1. SiO₂ (amorphous, surface OH: 4.1 nm⁻²), band of the O-H stretch of hydrogen-bonded OH bonded to Si (the lower in wavenumber of 2 such; one mode per cell) at the reacting site before the step O-H* + (O)2Hf(C5H5)(NMe2)* → (O)3Hf(C5H5)* + HNMe2 (earlier: HfCp(NMe2)3 binds at O-H and loses NMe2 as HNMe2, then the grafted group loses NMe2 as HNMe2 to another O-H), cell area 1.5 nm²: r2SCAN+rVV10 (remark: such values missed their lab check in r2SCAN+rVV10; one small patch, and a learned potential made the glass) harmonic vibrational frequency 3409 cm⁻¹, harmonic frequency with H replaced by D 2485 cm⁻¹